DFT results

According to MACE-MPA-0 (machine-learned potential), rocksalt CrN (remark: not the ground state) has a longitudinal speed of sound in a polycrystal of 5.558 km/s, a transverse speed of sound in a polycrystal of 2.436 km/s and an elastic Debye temperature of 398.8 K.
At the PET-OMat-S (machine-learned potential) level, MoIrSi [F-43m] shows a bulk modulus of 224 GPa.
At the LDA level, WReS4 [Cm] (+3% (100) biaxial strain) (remark: doubtful: the average over energy may be far from the value at the Fermi level itself, and can even change the other way) shows a density of states within about 0.2 eV of the Fermi level of 0.474 states/eV per atom.
At the PET-OMat-S (machine-learned potential) level, Ga3AlN2P2 [P3m1] (remark: without LO-TO splitting) shows a highest zone-center phonon of 574 cm-1.